Simulation summary

Li$_{4}$AgNI$_{2}$ (Immm)
functional: DFT-PBEsol
remark: without LO-TO splitting
highest phonon wavenumber at q = 0 (without LO–TO splitting): 633 1/cm